Computed values

a-SiO2 slab with 4.1 surface OH per nm², reaction O-H* + Ta(NMe2)5 → O-Ta(NMe2)4* + HNMe2 (Ta(NMe2)5 = pentakis(dimethylamido)tantalum) at a full inhibitor layer of (dimethylamino)trimethylsilane (bound by SiMe3(NMe2) + H* → SiC3H9* + C2H7N; 2.8 per nm²), less one molecule per cell,, cell footprint 1.45 nm², gas pressure set to 10 Pa by transition-state theory on rev-vdW-DF2//r²SCAN+rVV10 (remark: not checked against measurements; one patch of a glass that a learned potential made; the slab has a lower form; with estimated vibrations) => Arrhenius activation energy for reaction from the adsorbed state (250 °C) 0.77 eV, base-10 logarithm of the unimolecular rate constant from the adsorbed state in s⁻¹ at 250 °C 3.9, decadic logarithm of the reverse reaction rate constant, k in s⁻¹, at 250 °C 7.8, decadic logarithm of the reaction probability per incident molecule at 250 °C -10.9
a-HfO2 slab with 6.7 surface OH per nm², reaction Hf(NMe2)4 → HfC8H24N4(H)* (in which the surface's O-H bond parts, with what it took from the surface in brackets; Hf(NMe2)4 = tetrakis(dimethylamido)hafnium) at a full inhibitor layer of chlorotrimethylsilane (bound by SiMe3Cl + H* → SiC3H9* + HCl; 2.5 per nm²), cell footprint 1.19 nm², gas pressure set to 10 Pa by transition-state theory on rev-vdW-DF2//r²SCAN+rVV10 (remark: not checked against measurements; one patch of a glass that a learned potential made; with estimated vibrations) => Arrhenius activation energy for reaction from the adsorbed state (250 °C) 0.39 eV, base-10 logarithm of the unimolecular rate constant from the adsorbed state in s⁻¹ at 250 °C 7.1, log10(r_fwd / s⁻¹) per site at 250 °C, reverse reaction neglected -4.6